silanol-terminated α-quartz SiO2(0001) slab (geminal SiOH: 9.7 nm⁻²), Si atom (in SiH3; bonded to 3 H, and to O of the surface) of the adsorbed product of the step O-H* + SiH3(NiPr2) → O-SiH3* + HNiPr2, surface coverage 0.70 nm⁻² / PBEsol ΔSCF on r²SCAN+rVV10 geometries (remark: not checked against measurements; the product may have lower forms) / shift in Si 2p3/2 binding energy from that of Si bonded to 3 H and N in SiH3(NiPr2) vapor: 0.88 eV
bare (0001) β-Si3N4, Si atom (in C2H7Si; bonded to H and 2 C, and to N of the surface) of reacted SiHMe3 (split into C2H7Si (on N and Si) and CH3 (on Si)), surface coverage 0.67 nm⁻² / HSE06 ΔSCF on r²SCAN+rVV10 geometries (remark: not checked against measurements; the surface is metastable, as it has a lower form; other products may be lower) / core-level Si 2p3/2 binding-energy shift (relative to Si bonded to H and 3 C in gaseous SiHMe3): 1.39 eV